Compound & System & Functional & Isotropic ⁹Be hyperfine coupling a [MHz] & Axial ⁹Be hyperfine coupling b (A∥ = a + 2b) [MHz] & Quadrupole coupling eQVzz/h of ⁹Be [MHz] & Field-gradient asymmetry η & Net spin on the atom (in its Voronoi cell) [electrons] \\
\hline
hexagonal GaN & F–Be complex (F$_{i}$–Be$_{Ga}$), charge -1, spin 1/2, about Cs symmetry, nucleus: Be with 1 F at 1.54 Å and 3 N at 1.80 to 1.82 Å, part of the defect, 3.12 Å from the atom with the most spin & HSE & 0.67 & -0.49 & 0.82 & 0.20 & 0.000 \\